r2SCAN+U+rVV10 gives Mo$_{4}$Ni$_{3}$O$_{15}$ (P$\bar{1}$, no. 2) a ρ of 5.16 g/cm3 and a signed distance to the hull of all other phases (positive above) of 36 meV atom⁻¹.